Calculated properties

With r²SCAN+rVV10, we obtain for a Fe-on-Zn substitution in sphalerite zinc telluride a distance from the Fe atom to its nearest neighbour, Te (charge +1) of 2.61 Å, a displacement of the Fe atom from the lattice site (charge +1) of 0.04 Å, a distance from the Fe atom to its nearest neighbour, Te (charge 0) of 2.64 Å, a displacement of the Fe atom from the lattice site (charge 0) of 0.05 Å, a distance from the Fe atom to its nearest neighbour, Te (charge -1) of 2.60 Å and a displacement of the Fe atom from the lattice site (charge -1) of 0.03 Å.
With DD-RSH-CAM, we obtain for a Fe-on-Ge substitution in α-germanium monotelluride [R3m] a distance from the Fe atom to its nearest neighbour, Te (charge 0) of 2.83 Å and a displacement of the Fe atom from the lattice site (charge 0) of 0.08 Å.